Crystal, Symmetry, Method, Transverse speed of sound in a polycrystal [km/s], Elastic Debye temperature [K]
ordered Hf₀.₂₅Zr₀.₇₅O₂, Immm, DFT-PBE, 3.917, 553.4